Computed values

Q: What does B3LYP-D4/C-PCM with 12 explicit outer waters give for [TaO(C6H8N3O2)(OH)2] dissolved in water (octahedral, singlet, ligand bound by 1 amine N, 1 carboxyl O and 1 ring N, protonated at ring N; ligand, in any protonation state: L-histidinate)?
A: The mean coordination bond length ⟨Ta–O(carboxyl)⟩ is 2.098 Å, the average Ta–N(amine) bond length is 2.275 Å, the mean tantalum–ring nitrogen bond length is 2.423 Å, the ⟨r(Ta–O_oxo)⟩ is 1.781 Å, the mean Ta–O(hydroxo) distance is 1.954 Å and the no. of H-bonds donated to outer H₂O is 2.